First-principles data

Calculations on Al$_2$MoNbW$_{12}$ in C2/m with PET-MAD-S 1.6 (machine-learned potential) yield a G$_H$ of 105.7 GPa, a Hill-averaged Young's modulus of 273.7 GPa, a highest Gamma-point phonon wavenumber of the calculated cell of 296.2 cm-1, a mixing energy relative to MoW$_6$Al and NbW$_6$Al in the R$\bar{3}$m structure of 0.307 meV/atom, a Voigt-Reuss-Hill Poisson ratio ν$_{VRH}$ of 0.295 and a polycrystalline longitudinal sound velocity of 4.765 km/s.
With SevenNet-0 (machine-learned potential), we obtain for AlCo$_2$Ta$_2$ in P4/mbm a G$_H$ of 26.29 GPa, a Hill-averaged Young's modulus of 75.66 GPa, a C$_{11}$ of 234.8 GPa, a C$_{12}$ of 176.5 GPa, a C$_{13}$ of 201.0 GPa and a C$_{33}$ of 232.5 GPa.
Calculations on Zr7TaCo2Ni2 in Cmm2 with EAM (force field) yield a G$_H$ of 42.52 GPa, a Hill-averaged Young's modulus of 115.4 GPa, a highest Gamma-point phonon wavenumber of the calculated cell of 279.4 cm-1, a mixing energy relative to Ta$_4$CoNi and Zr$_4$CoNi in the Cmme structure of -31.71 meV/atom, a Voigt-Reuss-Hill Poisson ratio ν$_{VRH}$ of 0.357 and a polycrystalline longitudinal sound velocity of 4.812 km/s.
Calculations on Co$_3$GaZr$_8$ in P422 with MACE-MPA-0 (machine-learned potential) yield a G$_H$ of 25.31 GPa, a Hill-averaged Young's modulus of 70.65 GPa, a highest Gamma-point phonon wavenumber of the calculated cell of 180.8 cm-1, a mixing energy relative to Zr$_2$Co and Zr$_2$Ga in the I4/mcm structure of 20.66 meV/atom, a Voigt-Reuss-Hill Poisson ratio ν$_{VRH}$ of 0.396 and a polycrystalline longitudinal sound velocity of 4.546 km/s.
With SevenNet-l3i5 (machine-learned potential), we obtain for Ag$_8$Au$_3$ in C2/m a G$_H$ of 22.05 GPa, a Hill-averaged Young's modulus of 61.81 GPa, a Voigt-Reuss-Hill Poisson ratio ν$_{VRH}$ of 0.402, a polycrystalline longitudinal sound velocity of 3.326 km/s, a S-wave velocity of the polycrystalline material of 1.348 km/s and a Debye temperature from elastic constants of 173.1 K.
Calculations on MnFeIr4Ga8 in C2/m with PET-OMat-S (machine-learned potential) yield a G$_H$ of 43.14 GPa, a Hill-averaged Young's modulus of 117.5 GPa, a highest Gamma-point phonon wavenumber of the calculated cell of 249.8 cm-1, a mixing energy relative to MnIr$_2$Ga$_4$ and FeIr$_2$Ga$_4$ in the R$\bar{3}$m structure of -1.098 meV/atom, a Voigt-Reuss-Hill Poisson ratio ν$_{VRH}$ of 0.362 and a polycrystalline longitudinal sound velocity of 4.240 km/s.
With PET-OMat-S (machine-learned potential), we obtain for HfAuIn in I4/mmm a G$_H$ of 22.21 GPa, a Hill-averaged Young's modulus of 60.82 GPa, a C$_{11}$ of 106.5 GPa, a C$_{12}$ of 46.77 GPa, a C$_{13}$ of 69.26 GPa and a C$_{33}$ of 127.9 GPa.
With DFT-r2SCAN, we obtain for Br$_7$CsLuY in Amm2 a G$_H$ of 15.05 GPa, a Hill-averaged Young's modulus of 38.64 GPa, a mixing energy relative to CsY$_2$Br$_7$ and CsLu$_2$Br$_7$ in the Cmmm structure of 0.953 meV/atom, a Voigt-Reuss-Hill Poisson ratio ν$_{VRH}$ of 0.284, a polycrystalline longitudinal sound velocity of 3.345 km/s and a S-wave velocity of the polycrystalline material of 1.838 km/s.
Calculations on Hg3S2Se in P3m1 with Stillinger-Weber (force field) yield a G$_H$ of 22.19 GPa, a Hill-averaged Young's modulus of 59.52 GPa, a C$_{11}$ of 95.06 GPa, a C$_{12}$ of 48.01 GPa, a C$_{13}$ of 44.28 GPa and a C$_{33}$ of 97.94 GPa.
Calculations on ordered In$_{0.5}$Al$_{0.5}$P$_{0.5}$Sb$_{0.5}$ in Cc with PET-OMat-S (machine-learned potential) yield a G$_H$ of 29.47 GPa, a Hill-averaged Young's modulus of 74.89 GPa, a Voigt-Reuss-Hill Poisson ratio ν$_{VRH}$ of 0.270, an estimated Vickers hardness (empirical correlation) of 4.450 GPa, a polycrystalline longitudinal sound velocity of 4.610 km/s and a S-wave velocity of the polycrystalline material of 2.586 km/s.
Calculations on ordered Mg$_2$IrGe$_{0.5}$Si$_{0.5}$ in P$\bar{6}$m2 with PET-OMat-S (machine-learned potential) yield a G$_H$ of 62.61 GPa, a Hill-averaged Young's modulus of 156.2 GPa, a C$_{11}$ of 223.4 GPa, a C$_{12}$ of 103.4 GPa, a C$_{13}$ of 48.39 GPa and a C$_{33}$ of 132.2 GPa.
Calculations on CuLuSe$_3$Sr in Cmcm with DFT-r2SCAN yield a G$_H$ of 19.39 GPa, a Hill-averaged Young's modulus of 51.95 GPa, a Voigt-Reuss-Hill Poisson ratio ν$_{VRH}$ of 0.340, a polycrystalline longitudinal sound velocity of 3.493 km/s, a S-wave velocity of the polycrystalline material of 1.720 km/s and a Debye temperature from elastic constants of 199.9 K.
With PET-OMat-S+D3(BJ) (machine-learned potential), we obtain for ordered In$_{0.75}$Ga$_{0.25}$Se in P3m1 a G$_H$ of 15.12 GPa, a Hill-averaged Young's modulus of 38.26 GPa, a C$_{11}$ of 66.78 GPa, a C$_{12}$ of 21.89 GPa, a C$_{13}$ of 11.75 GPa and a C$_{33}$ of 35.41 GPa.
Calculations on TaNbN2 in P-62m with PET-OMat-S (machine-learned potential) yield a G$_H$ of 220.1 GPa, a Hill-averaged Young's modulus of 541.0 GPa, a C$_{11}$ of 619.7 GPa, a C$_{12}$ of 199.4 GPa, a C$_{13}$ of 146.4 GPa and a C$_{33}$ of 778.4 GPa.
Calculations on Hg$_2$MgTe$_3$ in Cmc2$_1$ with MACE-MPA-0 (machine-learned potential) yield a G$_H$ of 13.29 GPa, a Hill-averaged Young's modulus of 35.29 GPa, a Voigt-Reuss-Hill Poisson ratio ν$_{VRH}$ of 0.328, a polycrystalline longitudinal sound velocity of 2.900 km/s, a S-wave velocity of the polycrystalline material of 1.467 km/s and a Debye temperature from elastic constants of 148.0 K.
Calculations on Al2Ga6TeS5Se2 in Cm with PET-OMAD-S+D3(BJ) (machine-learned potential) yield a G$_H$ of 21.51 GPa, a Hill-averaged Young's modulus of 54.26 GPa, a highest Gamma-point phonon wavenumber of the calculated cell of 427.2 cm-1, a mixing energy relative to AlGa$_3$Te$_3$Se and AlGa$_3$S$_3$Se in the P3m1 structure of 15.90 meV/atom and a Voigt-Reuss-Hill Poisson ratio ν$_{VRH}$ of 0.261.
With MACE-MPA-0 (machine-learned potential), we obtain for La2TiMn3B4 in C222 a G$_H$ of 39.89 GPa, a Hill-averaged Young's modulus of 104.9 GPa, a highest Gamma-point phonon wavenumber of the calculated cell of 507.4 cm-1, a Voigt-Reuss-Hill Poisson ratio ν$_{VRH}$ of 0.315, a polycrystalline longitudinal sound velocity of 4.882 km/s and a S-wave velocity of the polycrystalline material of 2.539 km/s.
With PET-OMat-S+D3(BJ) (machine-learned potential), we obtain for BaZnO2 in P3121 a G$_H$ of 29.31 GPa, a Hill-averaged Young's modulus of 79.09 GPa, a C$_{11}$ of 124.9 GPa, a C$_{12}$ of 76.26 GPa, a C$_{13}$ of 65.93 GPa and a C$_{33}$ of 121.7 GPa.
Calculations on Br$_6$Cs$_2$Ge in Fm$\bar{3}$m with DFT-PBEsol yield a G$_H$ of 6.12 GPa, a Hill-averaged Young's modulus of 15.50 GPa, a C$_{11}$ of 16.74 GPa, a C$_{12}$ of 8.15 GPa and a C$_{44}$ of 7.77 GPa.
With Stillinger-Weber (force field), we obtain for Cd$_2$SeTe$_2$Zn in Cm a G$_H$ of 23.80 GPa, a Hill-averaged Young's modulus of 61.80 GPa, a Voigt-Reuss-Hill Poisson ratio ν$_{VRH}$ of 0.298, a polycrystalline longitudinal sound velocity of 3.783 km/s, a S-wave velocity of the polycrystalline material of 2.029 km/s and a Debye temperature from elastic constants of 217.4 K.
Calculations on CoFe$_3$Mo in P1 with EAM (force field) yield a G$_H$ of 76.64 GPa, a Hill-averaged Young's modulus of 201.8 GPa, a Voigt-Reuss-Hill Poisson ratio ν$_{VRH}$ of 0.317, a polycrystalline longitudinal sound velocity of 5.732 km/s, a S-wave velocity of the polycrystalline material of 2.970 km/s and a Debye temperature from elastic constants of 428.5 K.
Calculations on Al$_4$CrFe$_5$ in P4/mmm with PET-OMat-S (machine-learned potential) yield a G$_H$ of 96.17 GPa, a Hill-averaged Young's modulus of 244.6 GPa, a C$_{11}$ of 258.5 GPa, a C$_{12}$ of 144.3 GPa, a C$_{13}$ of 137.3 GPa and a C$_{33}$ of 253.6 GPa.
Calculations on Br$_3$KSr in R$\bar{3}$ with DFT-PBEsol yield a G$_H$ of 4.65 GPa, a Hill-averaged Young's modulus of 12.68 GPa, a C$_{11}$ of 24.60 GPa and a C$_{12}$ of 16.22 GPa.
With PET-MAD-S 1.6 (machine-learned potential), we obtain for AgCu$_2$Sn$_4$ in R$\bar{3}$m a G$_H$ of 27.37 GPa, a Hill-averaged Young's modulus of 72.80 GPa, a C$_{11}$ of 103.2 GPa, a C$_{12}$ of 55.70 GPa, a C$_{13}$ of 50.20 GPa and a C$_{33}$ of 125.0 GPa.
Calculations on Co3Pd2 in P3m1 with EAM (force field) yield a G$_H$ of 56.98 GPa, a Hill-averaged Young's modulus of 154.6 GPa, a C$_{11}$ of 269.5 GPa, a C$_{12}$ of 160.4 GPa, a C$_{13}$ of 121.7 GPa and a C$_{33}$ of 269.7 GPa.
Calculations on Al$_6$Ni$_2$PtRh$_3$ in I4mm with SevenNet-0 (machine-learned potential) yield a G$_H$ of 20.63 GPa, a Hill-averaged Young's modulus of 59.44 GPa, a highest Gamma-point phonon wavenumber of the calculated cell of 335.8 cm-1, a mixing energy relative to Rh$_2$NiAl$_3$ and Pt$_2$NiAl$_3$ in the P4/mmm structure of -2.119 meV/atom, a Voigt-Reuss-Hill Poisson ratio ν$_{VRH}$ of 0.440 and a polycrystalline longitudinal sound velocity of 4.874 km/s.
Calculations on Ca3PClI2 in P4/mmm with DFT-HSE06 yield a G$_H$ of 22.81 GPa, a Hill-averaged Young's modulus of 56.29 GPa, a C$_{11}$ of 84.49 GPa, a C$_{12}$ of 15.71 GPa, a C$_{13}$ of 10.90 GPa and a C$_{33}$ of 74.42 GPa.
With PET-MAD-S 1.6+D3(BJ) (machine-learned potential), we obtain for AtBr2Cl in Cmc21 a G$_H$ of 6.45 GPa, a Hill-averaged Young's modulus of 16.54 GPa, a highest Gamma-point phonon wavenumber of the calculated cell of 265.8 cm-1, a mixing energy relative to AtCl$_3$ and AtBr$_3$ in the Cmc21 structure of -8.074 meV/atom and a Voigt-Reuss-Hill Poisson ratio ν$_{VRH}$ of 0.283.
With DFT-HSE06, we obtain for CdInLiTe$_3$ in P1 a G$_H$ of 12.73 GPa, a Hill-averaged Young's modulus of 33.31 GPa, a Voigt-Reuss-Hill Poisson ratio ν$_{VRH}$ of 0.308, a polycrystalline longitudinal sound velocity of 3.015 km/s, a S-wave velocity of the polycrystalline material of 1.588 km/s and a Debye temperature from elastic constants of 163.5 K.
With PET-MAD-S 1.6+D3(BJ) (machine-learned potential), we obtain for In8AsP2Sb5 in Cm a G$_H$ of 22.05 GPa, a Hill-averaged Young's modulus of 57.71 GPa, a highest Gamma-point phonon wavenumber of the calculated cell of 302.7 cm-1, a mixing energy relative to In$_8$P$_3$Sb$_5$ and In$_8$As$_3$Sb$_5$ in the Cm structure of -0.069 meV/atom, a Voigt-Reuss-Hill Poisson ratio ν$_{VRH}$ of 0.309 and an estimated Vickers hardness (empirical correlation) of 3.329 GPa.
With MACE-MPA-0 (machine-learned potential), we obtain for NbRu$_3$Ta in Cmcm a G$_H$ of 51.64 GPa, a Hill-averaged Young's modulus of 143.2 GPa, a highest Gamma-point phonon wavenumber of the calculated cell of 223.8 cm-1, a mixing energy relative to Ta$_2$Ru$_3$ and Nb$_2$Ru$_3$ in the I4/mmm structure of -4.616 meV/atom, a Voigt-Reuss-Hill Poisson ratio ν$_{VRH}$ of 0.386 and a polycrystalline longitudinal sound velocity of 4.806 km/s.
Calculations on Cd$_2$Mg$_3$Se$_9$Zn$_4$ in Cm with PET-MAD-S 1.6 (machine-learned potential) yield a G$_H$ of 21.37 GPa, a Hill-averaged Young's modulus of 56.49 GPa, a highest Gamma-point phonon wavenumber of the calculated cell of 308.7 cm-1, a mixing energy relative to MgCd$_2$Se$_3$ and MgZn$_2$Se$_3$ in the P3m1 structure of -0.172 meV/atom, a Voigt-Reuss-Hill Poisson ratio ν$_{VRH}$ of 0.322 and a polycrystalline longitudinal sound velocity of 4.179 km/s.